Calculations on an O atom (bonded to 3 Ga at 1.87 to 1.94 Å) in a-InGaZnO4 (low density, 5.24 g/cc) (defect-free, quenched sample 7) with r2SCAN with semicore states (remark: such values missed their lab check; a learned potential made the glass) yield a nuclear quadrupole coupling constant C_Q of ¹⁷O of 4.58 MHz.